Calculated properties

## Fe4 Ga1 Zn1 [P-1, no. 2]
BEEF-vdW results
DOS near EF (about ±0.4 eV): 0.477 states/eV per atom
spin polarization P close to the Fermi level: -0.41 %
largest local magnetic moment (spin contribution): 2.318 μ_B

## Ag3 Cu5 [Cmmm, no. 65]
GGA-PBEsol results
DOS near EF (about ±0.4 eV): 0.294 states/eV per atom
maximum zone-centre vibrational frequency of the computational cell: 222.7 cm^-1

## Au1 Hf2 Nb1 [P4/mmm, no. 123]
WC results
DOS near EF (about ±0.4 eV): 1.016 states/eV per atom

## Cl5 F1 Ti1 Zr1 [I4mm, no. 107]
r²SCAN results
remark: not the ground state
DOS near EF (about ±0.4 eV): 0.334 states/eV per atom
spin polarization P close to the Fermi level: 86.29 %
largest local magnetic moment (spin contribution): 1.236 μ_B

## Al1 Ga2 Ir6 Zn3 [Immm, no. 71]
r²SCAN results
DOS near EF (about ±0.4 eV): 0.261 states/eV per atom
maximum zone-centre vibrational frequency of the computational cell: 321.7 cm^-1
mixing enthalpy with respect to Fm-3m Ir2ZnGa and Fm-3m Ir2ZnAl: -1.610 meV atom⁻¹

## Bi2 Pd1 [Pa-3, no. 205]
SCAN+rVV10 results
DOS near EF (about ±0.4 eV): 0.432 states/eV per atom

## Hg1 Mg1 Pb1 Sn1 Te4 [P2/m, no. 10]
vdW-DF3-opt1 results
DOS near EF (about ±0.4 eV): 0.325 states/eV per atom

## HfNb3Mo2N6 [P3m1]
LDA results
DOS near EF (about ±0.4 eV): 0.395 states/eV per atom

## Bi5 O12 Ti2 [C2/m, no. 12]
BEEF-vdW results
DOS near EF (about ±0.4 eV): 0.282 states/eV per atom

## PdCu [R-3m]
r²SCAN results
DOS near EF (about ±0.4 eV): 0.517 states/eV per atom
modulus of rigidity (Hill average): 64.38 GPa
Hill Young's modulus EH: 171.8 GPa
maximum zone-centre vibrational frequency of the computational cell: 246.4 cm^-1
energy relative to the CsCl-type phase: 38.81 meV atom⁻¹
Hill-averaged Poisson ratio: 0.334

## Cu3 Li1 [Pm-3m, no. 221]
PBEsol+SOC results
DOS near EF (about ±0.4 eV): 0.302 states/eV per atom

## molybdenum mononitride [Pnma, no. 62]
LDA (VWN) results
DOS near EF (about ±0.4 eV): 0.407 states/eV per atom

## As4 Co2 La2 Ni1 Pt1 [C222, no. 21]
GGA-PBEsol results
DOS near EF (about ±0.4 eV): 0.751 states/eV per atom
spin polarization P close to the Fermi level: -23.68 %
modulus of rigidity (Hill average): 38.82 GPa
Hill Young's modulus EH: 103.7 GPa
maximum zone-centre vibrational frequency of the computational cell: 259.0 cm^-1
largest local magnetic moment (spin contribution): 0.894 μ_B

## O12 Sb1 Y6 [R-3, no. 148]
GGA-PBEsol results
DOS near EF (about ±0.4 eV): 0.549 states/eV per atom
modulus of rigidity (Hill average): 65.06 GPa
Hill Young's modulus EH: 171.5 GPa
elastic stiffness constant C11: 250.6 GPa
elastic stiffness constant C12: 126.2 GPa
elastic stiffness constant C13: 97.02 GPa

## Hf2 Nb1 Si2 Ta1 [Immm, no. 71]
OFR2 results
DOS near EF (about ±0.4 eV): 0.486 states/eV per atom

## Nb1 O2 Sc6 Ta1 [Fm-3m, no. 225]
HSE results
DOS near EF (about ±0.4 eV): 0.870 states/eV per atom
maximum zone-centre vibrational frequency of the computational cell: 395.5 cm^-1
mixing enthalpy with respect to Pm-3m Sc3NbO and Pm-3m Sc3TaO: -0.649 meV atom⁻¹

## As4 B5 In2 P3 [R3m, no. 160]
r2SCAN+D4 results
DOS near EF (about ±0.4 eV): 0.130 states/eV per atom

## Mn3WB8 [Fmmm]
GGA-PBEsol results
DOS near EF (about ±0.4 eV): 0.435 states/eV per atom
spin polarization P close to the Fermi level: 6.09 %
modulus of rigidity (Hill average): 166.8 GPa
Hill Young's modulus EH: 418.1 GPa
maximum zone-centre vibrational frequency of the computational cell: 932.9 cm^-1
largest local magnetic moment (spin contribution): 2.110 μ_B

## Nb8 Ni3 Ru1 [C2/m, no. 12], -1% equibiaxial strain in (001)
r²SCAN results
DOS near EF (about ±0.4 eV): 0.947 states/eV per atom
strain energy per atom: 2.579 meV atom⁻¹
half-trace of the in-plane stress tensor (compression negative): -2.487 GPa

## B1 C1 Co4 Sc2 Si2 [Amm2, no. 38]
HISS results
DOS near EF (about ±0.4 eV): 0.213 states/eV per atom
modulus of rigidity (Hill average): 150.2 GPa
Hill Young's modulus EH: 366.9 GPa
maximum zone-centre vibrational frequency of the computational cell: 564.0 cm^-1
Hill-averaged Poisson ratio: 0.222
polycrystalline longitudinal sound velocity: 8.306 km/s

## Al1 Pd3 [I4/mcm, no. 140]
r²SCAN results
DOS near EF (about ±0.4 eV): 0.514 states/eV per atom

## MnIrPtAu [Pmmm]
OFR2 results
DOS near EF (about ±0.4 eV): 0.878 states/eV per atom
largest local magnetic moment (spin contribution): 3.814 μ_B

## WZrC2 [P-6]
HSE03 results
DOS near EF (about ±0.4 eV): 0.375 states/eV per atom

## C2 Ge1 Si2 Sn5 [Cm, no. 8]
AM05 results
DOS near EF (about ±0.4 eV): 0.093 states/eV per atom
mixing enthalpy with respect to Imm2 Sn5GeSi4 and Imm2 Sn5GeC4: 62.09 meV atom⁻¹

## CuAu-I-type MnPd, -1.5% strain applied along the [110] axis
LDA results
DOS near EF (about ±0.4 eV): 0.648 states/eV per atom
largest local magnetic moment (spin contribution): 3.467 μ_B
strain energy per atom: 1.989 meV atom⁻¹
longitudinal stress in uniaxial tension (+) or compression (−): -2.951 GPa
experimental value: unstrained MnPd (CuAuI type, P4/mmm): ordered moment 4.4 μB (for Mn, 298 K, neutron diffraction)

## Nb2 S8 Sn1 Ti1 [P-1, no. 2], under uniaxial strain of +3% in the [001] direction, other dimensions fixed
rev-vdW-DF2 results
DOS near EF (about ±0.4 eV): 0.424 states/eV per atom

## Ag2 Au1 Sn1 [C2/m, no. 12]
GGA-PBEsol results
DOS near EF (about ±0.4 eV): 0.307 states/eV per atom

## Nb1 Ni8 V3 [Immm, no. 71], +1% (001) biaxial strain, out-of-plane dimension fixed
r²SCAN results
DOS near EF (about ±0.4 eV): 0.664 states/eV per atom
strain energy per atom: 3.922 meV atom⁻¹
half-trace of the in-plane stress tensor (compression negative): 5.186 GPa

## C2 N1 Nb1 Ta2 [Cm, no. 8]
HSE results
DOS near EF (about ±0.4 eV): 0.471 states/eV per atom
mixing enthalpy with respect to Amm2 Ta2NbN3 and Amm2 Ta2NbC3: -13.47 meV atom⁻¹

## TiNb2Al9 [Fmmm], at 7.5 GPa
optPBE-vdW results
DOS near EF (about ±0.4 eV): 0.279 states/eV per atom

## Ag2 Cu2 Mg1 Sc1 [Imm2, no. 44]
GGA-PBEsol results
DOS near EF (about ±0.4 eV): 0.530 states/eV per atom
modulus of rigidity (Hill average): 45.41 GPa
Hill Young's modulus EH: 119.0 GPa
maximum zone-centre vibrational frequency of the computational cell: 287.4 cm^-1
mixing enthalpy with respect to F-43m MgScCu4 and F-43m MgScAg4: 31.01 meV atom⁻¹
Hill-averaged Poisson ratio: 0.310

## Co6 Ge3 Ti2 Zr1 [Immm, no. 71]
r²SCAN results
DOS near EF (about ±0.4 eV): 0.214 states/eV per atom
spin polarization P close to the Fermi level: 89.50 %
maximum zone-centre vibrational frequency of the computational cell: 289.4 cm^-1
largest local magnetic moment (spin contribution): 1.202 μ_B
mixing enthalpy with respect to Fm-3m TiCo2Ge and Fm-3m ZrCo2Ge: 10.59 meV atom⁻¹